Calculated properties

compound	space group	case	theory	result
Nb2Si	I4/mcm	(1 0 1) face, 7.8 Å film	r²SCAN	average nearest-neighbor distance 2.592 Å; height difference between the highest and lowest nuclei in the film 6.180 Å; min. internuclear distance 2.529 Å
Lu2Te3	R-3	(11-20) face, 3.7 Å film	HSE	average nearest-neighbor distance 2.872 Å; height difference between the highest and lowest nuclei in the film 2.497 Å; min. internuclear distance 2.833 Å
MgRhSi2	Cmcm	(010) surface, 8.9 Å film	r²SCAN	average nearest-neighbor distance 2.493 Å; height difference between the highest and lowest nuclei in the film 7.580 Å; min. internuclear distance 2.448 Å
PdNi3	R-3m	(11-20) face, 6.4 Å film	GGA-PBEsol	average nearest-neighbor distance 2.391 Å; height difference between the highest and lowest nuclei in the film 5.439 Å; min. internuclear distance 2.321 Å
BaMoF6	R-3m	(11-20) face, 3.7 Å film	r²SCAN	average nearest-neighbor distance 2.044 Å; height difference between the highest and lowest nuclei in the film 2.630 Å; min. internuclear distance 1.939 Å
AgSn2Bi	Cmcm	(0 0 1) face, 12.8 Å film	GGA-PBEsol	average nearest-neighbor distance 2.902 Å; height difference between the highest and lowest nuclei in the film 11.13 Å; min. internuclear distance 2.802 Å
Ag2AuGaF6	C2/m	(0 1 0) face, 8.5 Å film	HSE	average nearest-neighbor distance 1.990 Å; height difference between the highest and lowest nuclei in the film 7.081 Å; min. internuclear distance 1.860 Å
In2S3	Imm2	(1 1 0) face, 11.2 Å film	HSE	average nearest-neighbor distance 2.403 Å; height difference between the highest and lowest nuclei in the film 10.14 Å; min. internuclear distance 2.349 Å
Mg2PdSn2	I41/amd	(0 0 1) face, 9.8 Å film	r²SCAN	average nearest-neighbor distance 2.751 Å; height difference between the highest and lowest nuclei in the film 8.039 Å; min. internuclear distance 2.712 Å
AgCuIn2Se4	I-42m	(1 0 0) face, 8.9 Å film	r²SCAN	average nearest-neighbor distance 2.461 Å; height difference between the highest and lowest nuclei in the film 9.453 Å; min. internuclear distance 2.349 Å
InGaS2Se	Cmc21	freestanding sheet, 1 layer	HSE06+D3	average nearest-neighbor distance 2.354 Å; thickness excluding van der Waals radii 7.372 Å; length of lattice vector a 3.852 Å; lattice constant b 6.221 Å
NiCuAl3	R3m	(11-20) face, 5.5 Å film	r²SCAN	average nearest-neighbor distance 2.414 Å; height difference between the highest and lowest nuclei in the film 4.262 Å; min. internuclear distance 2.327 Å
ScAsTe	Pnma	(010) surface, 3.9 Å film	r²SCAN	average nearest-neighbor distance 2.630 Å; height difference between the highest and lowest nuclei in the film 3.119 Å; min. internuclear distance 2.384 Å
La3Co2Ni4	C2/m	(0 1 0) face, 7.9 Å film	r²SCAN	average nearest-neighbor distance 2.424 Å; height difference between the highest and lowest nuclei in the film 5.899 Å; min. internuclear distance 2.190 Å
TaW2Mo	F-43m	(1 1 0) face, 9.0 Å film	r²SCAN	average nearest-neighbor distance 2.688 Å; height difference between the highest and lowest nuclei in the film 6.753 Å; min. internuclear distance 2.645 Å
CeRhPb	P-62m	(10-10) face, 6.5 Å film	GGA-PBEsol	average nearest-neighbor distance 2.734 Å; height difference between the highest and lowest nuclei in the film 5.113 Å; min. internuclear distance 2.567 Å
IrNi	I41/amd	(001) surface, 9.3 Å film	r²SCAN	average nearest-neighbor distance 2.557 Å; height difference between the highest and lowest nuclei in the film 7.430 Å; min. internuclear distance 2.543 Å
Nb8V2Mo	-	(100) slab, about 8 Å thick (on the ordered crystal's own axes), with Ta for the outermost V	GGA-PBEsol	average nearest-neighbor distance 2.696 Å; thickness excluding van der Waals radii 6.461 Å; shortest interatomic distance between a substituted site and the remainder of the film 2.639 Å
LaCu2P2	P4/nmm	(1 0 0) face, 6.3 Å film	r²SCAN	average nearest-neighbor distance 2.478 Å; height difference between the highest and lowest nuclei in the film 4.636 Å; min. internuclear distance 2.318 Å
IrSnSe4	C2/m	freestanding sheet, 1 layer	r2SCAN+D3(BJ)	average nearest-neighbor distance 2.515 Å; thickness excluding van der Waals radii 3.039 Å; length of lattice vector a 3.646 Å; lattice constant b 6.605 Å
RuCo4Ni3	Pmm2	(110) surface, 8.1 Å film	GGA-PBEsol	average nearest-neighbor distance 2.414 Å; height difference between the highest and lowest nuclei in the film 6.116 Å; min. internuclear distance 2.380 Å
Ta3In	P4/mmm	(110) surface, 9.6 Å film	r²SCAN	average nearest-neighbor distance 2.789 Å; height difference between the highest and lowest nuclei in the film 8.119 Å; min. internuclear distance 2.689 Å
Cu5Zn2Al	-	(100) slab, about 7 Å thick ({110} on the underlying tetragonal axes), with Ga for the outermost Al	GGA-PBEsol	average nearest-neighbor distance 2.497 Å; thickness excluding van der Waals radii 5.705 Å; shortest interatomic distance between a substituted site and the remainder of the film 2.460 Å
ordered BaS0.2Se0.8	Immm	(1 0 0) face, 6.9 Å film	HSE	average nearest-neighbor distance 3.204 Å; height difference between the highest and lowest nuclei in the film 4.593 Å; min. internuclear distance 3.116 Å
ordered AgIn0.5Ga0.5SeTe	C2	(1 0 0) face, 9.3 Å film	HSE	average nearest-neighbor distance 2.542 Å; height difference between the highest and lowest nuclei in the film 9.914 Å; min. internuclear distance 2.407 Å
AuCu2Zn	I-4m2	(1 0 0) face, 7.5 Å film	r²SCAN	average nearest-neighbor distance 2.609 Å; height difference between the highest and lowest nuclei in the film 5.650 Å; min. internuclear distance 2.580 Å
MoN2	P-6m2	(11-20) face, 8.7 Å film	r²SCAN	average nearest-neighbor distance 1.588 Å; height difference between the highest and lowest nuclei in the film 7.211 Å; min. internuclear distance 1.314 Å
SrZn2In	R3m	(11-20) face, 4.4 Å film	r²SCAN	average nearest-neighbor distance 2.797 Å; height difference between the highest and lowest nuclei in the film 2.613 Å; min. internuclear distance 2.493 Å
LaY2RhPd2Sn3	Amm2	(0 1 0) face, 19.4 Å film	r²SCAN	average nearest-neighbor distance 2.852 Å; height difference between the highest and lowest nuclei in the film 17.91 Å; min. internuclear distance 2.721 Å
FePt5	P-62m	(10-10) face, 16.5 Å film	r²SCAN	average nearest-neighbor distance 2.690 Å; height difference between the highest and lowest nuclei in the film 15.01 Å; min. internuclear distance 2.605 Å
LaCN2F	P21/m	(110) surface, 6.3 Å film	HSE	average nearest-neighbor distance 1.667 Å; height difference between the highest and lowest nuclei in the film 5.875 Å; min. internuclear distance 1.209 Å
WIr	-	(110) film, about 8 Å thick ({100} on the underlying cubic axes), with Co for the outermost Ir	GGA-PBEsol	average nearest-neighbor distance 2.553 Å; thickness excluding van der Waals radii 5.473 Å; shortest interatomic distance between a substituted site and the remainder of the film 2.539 Å